DFT results

| Formula | Space group | System | Method | Remark | Result | measured |
|---|---|---|---|---|---|---|
| NiPt2Ru | P4/mmm, No. 123 | -3.6% uniaxial strain along [110] | SCAN | - | average DOS within approximately ±0.2 eV of the Fermi level 1.292 states/eV per atom; strain energy E_s 27.79 meV/atom; axial stress under uniaxial loading (tensile positive) -19.40 GPa | - |
| As2BaCoFe | I-4m2, No. 119 | - | SCAN | - | average DOS within approximately ±0.2 eV of the Fermi level 0.466 states/eV per atom | - |
| GeO8Sn3 | C2/m, No. 12 | - | rigid-ion Morse (force field) | - | average volume per atom 11.3 Å³/atom | - |
| In7NP3As3 | Imm2 | - | SevenNet-l3i5+D3(BJ) (machine-learned potential) | without LO-TO splitting | maximum zone-center phonon frequency (no LO-TO splitting) 384 cm^-1 | - |
| BiIO | - | freestanding sheet, +2% uniaxial strain along a shortest lattice vector | LAK | - | conduction band minimum below the vacuum level 4.37 eV | - |
| NdNiO3 | Pm-3m | - | PBE | doubtful | magnetization M 0.57 Bohr magnetons per atom | - |
| C11b CuHf2 | - | - | PBEsol | - | average DOS within approximately ±0.2 eV of the Fermi level 0.490 states/eV per atom; Fermi-surface average of v_F 4.006 10⁵ m/s | - |
| PtSe4Zr | P2/c, No. 13 | +1% biaxial strain in the (100) plane, other dimensions held | PET-MAD-S 1.6+D3(BJ) (machine-learned potential) | without LO-TO splitting | maximum zone-center phonon frequency (no LO-TO splitting) 241 cm^-1 | - |
| As3GaIn4P2 | R3m, No. 160 | - | GFN1-xTB (tight binding) | - | average volume per atom 26.3 Å³/atom | - |
| wurtzite AlSb | P63mc, No. 186 | +1.5% biaxial strain in the (0001) plane | AM05 | - | conduction-band effective mass 0.15 mₑ | unstrained AlSb (zincblende, F-43m): electron mass = 0.39 m_e |
| GaAl2Sb3 | I-4m2 | - | PBEsol | - | elastic stiffness c33 80.34 GPa; elastic stiffness c44 37.37 GPa | - |
| GePb3SSe2Te | - | freestanding sheet | PBE | doubtful | conduction-band effective mass 0.15 mₑ | - |
| Al3InN5Y | Imm2, No. 44 | on the lattice of YSc3InN5 | r2SCAN | - | conduction-band effective mass 0.15 mₑ | - |
| As2CsF12Tl | P-1, No. 2 | -3.6% biaxial strain in the (001) plane | WC | - | calculated E_g^dir 4.875 eV | - |
| N8Si3Ti3 | R-3m, No. 166 | - | PBE | - | ρ_calc 4.119 g/cm^3; mean distance to the closest neighbouring atom 1.918 Å; unit cell dimension a 5.716 Å; lattice constant c 14.53 Å; average first-shell bond length around the Ti site 1.984 Å | - |
| Co2GePt | Fm-3m, No. 225 | - | PBEsol | - | min. optical phonon freq. at Γ (imag. as negative) 121.0 cm^-1 | - |